First-principles data

r2SCAN+rVV10 gives GaP(110)/Au$_{2}$O$_{3}$(110), lattice match 2 a closest atomic contact across the interface of 1.55 Å.
r2SCAN+rVV10 predicts that Nb$_{4}$O$_{5}$(100)/Rh(111), lattice match 2 has a W$_{sep}$ of 4.26 J/m^2, a closest atomic contact across the interface of 2.36 Å and a contact potential difference V$_{CPD}$ of -0.960 eV.
r2SCAN+rVV10 with HSE06 band edges gives WS$_{2}$(0001) covered by YB$_{2}$(10-11) (remark: this method failed a lab check: a barrier's change between two metals on one substrate) a barrier height Φ$_{Bn}$ of 0.419 eV and a barrier height Φ$_{Bp}$ of 1.08 eV.
DFT-r2SCAN predicts that Ti$_{3}$Cu in contact with a-HfSiO$_{4}$ (remark: a learned potential made the glass) has a vacuum work function of the electrode cleaved from the insulator of 3.50 eV and a work of adhesion W$_{ad}$ for rigid separation of 2.63 J/m^2.
r2SCAN+rVV10 predicts that I4/mmm In(101) on P63/mmc Tm(10-10), fit 2 has a W$_{sep}$ of 2.30 J/m^2, a closest atomic contact across the interface of 3.07 Å and a contact potential difference V$_{CPD}$ of 0.386 eV.
r2SCAN+rVV10 with HSE06 band edges gives AlInP$_{2}$(100) [zincblende (110)] grown on As$_{2}$Te$_{3}$(201) a valence band offset of AlInP$_{2}$ with respect to As$_{2}$Te$_{3}$ of -0.424 eV and a conduction band offset of AlInP$_{2}$ with respect to As$_{2}$Te$_{3}$ of 1.10 eV.
r2SCAN+rVV10 with HSE06 band edges gives BaMg$_{2}$P$_{2}$(10-11) grown on CdZnTe$_{2}$(100) [zincblende (110)] a valence band offset of BaMg$_{2}$P$_{2}$ with respect to CdZnTe$_{2}$ of -0.639 eV and a conduction band offset of BaMg$_{2}$P$_{2}$ with respect to CdZnTe$_{2}$ of -0.412 eV.
r2SCAN+rVV10 gives Pnma Fe3C(010) on P63/mmc Na3As(10-10) (remark: this method failed a lab check: work of separation) a W$_{sep}$ of 1.01 J/m^2.
r2SCAN+rVV10 gives a (0001) slab of ecandrewsite (zinc metatitanate) a surface energy γ of 0.9 J/m^2.
r2SCAN+rVV10 with HSE06 band edges predicts that Fm-3m YN(100) on R-3c InF3(10-14) has a valence band offset of YN with respect to InF$_{3}$ of 4.99 eV and a conduction band offset of YN with respect to InF$_{3}$ of -0.384 eV.
r2SCAN+rVV10 with HSE06 band edges gives I4/mmm Ba2HfS4(101) on I-4 InPS4(100) a valence band offset of Ba$_{2}$HfS$_{4}$ with respect to InPS$_{4}$ of 1.11 eV and a conduction band offset of Ba$_{2}$HfS$_{4}$ with respect to InPS$_{4}$ of -0.735 eV.
r2SCAN+rVV10 predicts that Re(0001) on Ta-ended TaN(10−11) (tungsten carbide structure) has a W$_{sep}$ of 4.60 J/m^2, a work of adhesion (limited to the metal's work of cohesion) of 4.60 J/m^2, a Young–Dupré contact angle of 64.2 ° and an equilibrium interface separation d$_{eq}$ of 2.35 Å.
r2SCAN with hybrid band edges gives amorphous Hf1O1.22N0.52 on 4H-SiC (remark: a learned potential made the glass) a valence band offset (barrier for holes) of 1.06 eV.
HSE06 + SOC gives InP/InAs0.375P0.625 on InP(001) a conduction band offset of InAs$_{0.375}$P$_{0.625}$ with respect to InP of -0.173 eV, a valence band offset of InP with respect to InAs$_{0.375}$P$_{0.625}$ of -0.255 eV, a computed energy gap of InP of 1.38 eV and a computed energy gap of InAs$_{0.375}$P$_{0.625}$ of 0.956 eV.
r2SCAN+rVV10 predicts that BaBiO$_{3}$(010)/TiO$_{2}$(110) (P4$_{2}$/mnm) has a W$_{sep}$ of 1.70 J/m^2, a closest atomic contact across the interface of 1.79 Å and an interfacial dipole of -1.45 eV.
HSE06 + SOC gives the junction between ZnO and Mg$_{x}$Zn$_{1-x}$O (x = 0.3125), strained to ZnO (0001) (remark: this method failed a lab check: barrier for holes) a valence band offset of ZnO with respect to Mg$_{0.3125}$Zn$_{0.6875}$O of 0.281 eV.
r2SCAN+rVV10 predicts that monolayer HfSe$_{2}$ stacked on monolayer GaSe has an interlayer binding energy of 12.9 meV/Å², an interface spacing of 3.51 Å and an interfacial dipole of 0.0706 eV.
r2SCAN+rVV10 with HSE06 band edges predicts that cubic BN(110) grown on GaAs(110) has a valence band offset of BN with respect to GaAs of -2.74 eV and a conduction band offset of BN with respect to GaAs of 1.74 eV.
an estimate of the branch point (r2SCAN+rVV10) predicts that HgGa4Sb4Te in R3m has a branch-point energy relative to the valence band maximum of -0.10 eV.
DFT-r2SCAN predicts that amorphous SiO$_{2}$/HfO$_{2}$ with a mixed-oxide dipole layer (75% Be, 25% Ba) (remark: a learned potential made the glass) has a V$_{t}$ shift of -0.409 V, an added thickness of 1.63 Å and an energy per cation with respect to the bulk crystalline oxide of -0.132 eV.
r2SCAN+rVV10 predicts that BeCu$_{2}$GeSe$_{4}$ in No. 121 has a computed energy band gap of 0.0 eV.
DFT-r2SCAN predicts that IrZn in contact with a-Al$_{2}$O$_{3}$ (remark: a learned potential made the glass; this method failed a lab check: effective work function on HfO₂) has a WF_eff of 4.19 eV.
r2SCAN+rVV10 predicts that InGaN$_{2}$(100) [wurtzite (11-20)]/orthorhombic BaTiO$_{3}$(010), lattice match 3 has a W$_{sep}$ of 1.33 J/m^2, a closest atomic contact across the interface of 1.90 Å and an interfacial dipole of 1.56 eV.
r2SCAN+rVV10 with HSE06 band edges gives HfS$_{2}$(0001) grown on PtS(100) a valence band offset of HfS$_{2}$ with respect to PtS of -1.01 eV and a conduction band offset of HfS$_{2}$ with respect to PtS of -0.726 eV.
r2SCAN+rVV10 gives ZrRu(110)/Si$_{2}$N$_{2}$O(010) a closest atomic contact across the interface of 2.22 Å and an interfacial dipole of -0.149 eV.
r2SCAN+rVV10 with HSE06 band edges predicts that Fm-3m Al(100) on Pm-3m KTaO3(100) (remark: this method failed a lab check: a barrier's change between two metals on one substrate) has a barrier height Φ$_{Bn}$ of -0.164 eV and a barrier height Φ$_{Bp}$ of 3.59 eV.
r2SCAN+rVV10 with HSE06 band edges gives monolayer BiOBr stacked on monolayer PtSTe a conduction band offset of BiOBr with respect to PtSTe of -1.10 eV.
a dielectric-dependent hybrid + SOC predicts that the junction between Sr$_{x}$Ca$_{1-x}$ZrO$_{3}$ (x = 0.5) and Ca$_{x}$Pb$_{1-x}$ZrO$_{3}$ (x = 0.5), strained to KTaO$_{3}$ (001) (remark: this method failed a lab check: barrier for electrons) has a conduction band offset of Ca$_{0.5}$Pb$_{0.5}$ZrO$_{3}$ with respect to Sr$_{0.5}$Ca$_{0.5}$ZrO$_{3}$ of -0.149 eV.
r2SCAN+rVV10 with HSE06 band edges predicts that B$_{6}$As(01-12) covered by Mg(0001) (remark: this method failed a lab check: a barrier's change between two metals on one substrate) has a barrier height Φ$_{Bn}$ of 1.06 eV and a barrier height Φ$_{Bp}$ of 2.33 eV.
DFT-r2SCAN gives a (10-11) slab of La$_{2}$MgNi$_{16}$ in No. 160 a surface energy γ of 1.8 J/m^2.
r2SCAN+rVV10 predicts that ScNbO$_{4}$(110)/cubic HfO$_{2}$(110) has a W$_{sep}$ of 3.07 J/m^2, a closest atomic contact across the interface of 2.01 Å and an interfacial dipole of 0.887 eV.
r2SCAN+rVV10 gives P-4m2 InGaP2(001) [zincblende (100)] on P63mc ZnS(10-10) [4H polytype] a W$_{sep}$ of 0.664 J/m^2, a closest atomic contact across the interface of 2.34 Å and an interfacial dipole of -0.485 eV.